Simulation summary

LDA gives S (sulphur) (space group Pm$\bar{3}$m) an electronic density of states near the Fermi level (within about 0.2 eV) of 0.451 states/eV per atom and an average v$_{F}$ of 14.92 10⁵ m/s.
rev-vdW-DF2 predicts that WTaCP (space group P3m1) has an electronic density of states near the Fermi level (within about 0.2 eV) of 0.925 states/eV per atom and an average v$_{F}$ of 2.670 10⁵ m/s.
r2SCAN gives PdTiSi$_{2}$ (space group P2$_{1}$/m) an electronic density of states near the Fermi level (within about 0.2 eV) of 0.286 states/eV per atom.
PBE gives Ni$_{3}$IrSi$_{2}$ (space group P$\bar{3}$m1) an electronic density of states near the Fermi level (within about 0.2 eV) of 0.410 states/eV per atom.
PBEsol predicts that MoNbO$_{5}$ (space group Amm2) (+2% biaxial strain in the (010) plane) has an electronic density of states near the Fermi level (within about 0.2 eV) of 0.334 states/eV per atom, an average in-plane normal stress (+ tensile, − compressive) of 7.337 GPa and a spin polarisation in the vicinity of the Fermi level of 2.44 %.
PBEsol gives ordered Ge$_{0.5}$SiSn$_{0.5}$C (space group Imm2) (-0.75% biaxial strain in the (010) plane) an electronic density of states near the Fermi level (within about 0.2 eV) of 0.245 states/eV per atom, a ΔE vs. the undeformed cell of 1.440 meV/atom and an average in-plane normal stress (+ tensile, − compressive) of -2.071 GPa.
RPBE predicts that AgNi$_{2}$Mn$_{3}$P$_{3}$ (space group Amm2) (+0.8% biaxial strain in the (001) plane) has an electronic density of states near the Fermi level (within about 0.2 eV) of 0.661 states/eV per atom, a spin polarisation in the vicinity of the Fermi level of -26.97 % and a maximum local spin moment of 2.487 μ_B.
PBEsol gives Mo$_{3}$NbAs$_{4}$ (space group Pm) (+0.5% biaxial strain in the (001) plane) an electronic density of states near the Fermi level (within about 0.2 eV) of 0.580 states/eV per atom, a ΔE vs. the undeformed cell of 0.484 meV/atom and an average in-plane normal stress (+ tensile, − compressive) of 1.018 GPa.